crystal; space group; case; functional; electron effective mass m* [m_0]
SnGeSi4N8; Pm; +0.5% uniaxial strain along [100]; PBEsol; 0.43